Simulation summary

Q: What does rev-vdW-DF2 give for oxygen incorporated substitutionally at one site in the highest atomic plane of the stepped ruthenium (10-15) surface (optimized geometry has O off its nominal site) (remark: this method missed its lab check on pure metals)?
A: The reaction energy for substituting O for Ru, consuming H2O(g) and releasing H2(g) and Ru(s) is 0.14 eV and the ΔE_seg (this site minus the equivalent site at 3.9 Å depth) is -3.47 eV.